Simulation summary

We ran rev-vdW-DF2 on I2_ad on the NiSi(111) facet terminated by both Ni and Si and already bearing O adatoms at an areal density of 13.0 nm⁻² (surface cell area 1.16 nm²) (remark: the surface itself rearranges; the layer rearranges into a lower form than its reference; an adsorbed state may be short-lived; the layer has a lower arrangement that the search missed; may include a further rebuilding of the surface) and found that its Bader charge on the adsorbate (net) is 0.21 e, its ΔΦ_ads is -0.44 eV and its highest harmonic vibrational frequency of the adsorbate is 191 cm-1.

When the reaction Al(C2H5)(hfac)* → Al(hfac)* + C2H5* on Al/Cu-terminated θ-CuAl2(101) (hfac: hexafluoroacetylacetonate) is calculated with harmonic transition-state theory on r2SCAN+rVV10//rev-vdW-DF2 (remark: the same calculation in rev-vdW-DF2 missed its lab check on barriers), the 200 °C forward rate constant, log10(k/s⁻¹) is 5.5, the 300 °C forward rate constant, log10(k/s⁻¹) is 6.7, the 400 °C forward rate constant, log10(k/s⁻¹) is 7.6 and the log10 of the reverse reaction rate per site in s⁻¹ at unit coverages and 300 °C is 9.7.

When Rh(C5HF6O2)(CO)2 adsorbed on Rh(100) (hfac: hexafluoroacetylacetonate) is calculated with rev-vdW-DF2, the maximum C-C bond length within the adsorbate is 1.53 Å and the maximum C-F bond length within the adsorbate is 1.36 Å.

We ran LAK on r2SCAN geometries on anatase TiO2 (I41/amd) with H at 1.56% of the O positions and a dopant density of 9.1 × 10²⁰ /cm³ (periodic charge-neutral doping, pristine r2SCAN lattice constants, SOC not included) (remark: the same calculation in HSE06 missed its lab check) and found that its Fermi level position with respect to the valence band edge (E_F − E_v) is 3.121 eV, its electron effective mass from the plasma frequency is 0.973 m_0 and its unscreened plasma frequency is 1.14 eV.